Calculated properties

At the rev-vdW-DF2 level, an ordered monolayer of the alkyne C8H6 (R-C≡CH → RCC* + ½ H2, R = phenyl) on bare Ir(111) (4.49 molecules per nm², 2 per cell) (remark: not checked against measurements) shows a bare-substrate work function of 5.79 eV.